Task: estimate the HSE06 hybrid DFT result for Zn₂CdSSe₂ [No. 21].
Answer: calculated band gap 1.33 eV

Task: estimate the HSE06 hybrid DFT result for a neutral Y vacancy (V_Y) in Y₄MgTe₅ [No. 87] (30-atom cell).
Answer: DOS near E_F (about ±0.4 eV) 0.404 states/eV per atom

Task: estimate the HSE06 hybrid DFT result for a slab model of the (100) surface of WTa₄C₅ (about 14 Å thick ({211} on the underlying cubic axes), with Nb for the outermost Ta).
Answer: calculated band gap 0.00 eV

Task: estimate the WC result for the (110) surface plane of Ag₄Au [No. 87] (13.6 Å film).
Answer: calculated band gap 0.00 eV